Simulation summary

Within r2SCAN+U, Ni3GeV4O16 (P2/m) is found to have a shear modulus of 46 GPa and a Young's modulus of 120 GPa.
monoclinic calcium metavanadate (C2/m) was studied in r2SCAN+U, where its shear modulus equals 29 GPa and its Young's modulus equals 69 GPa.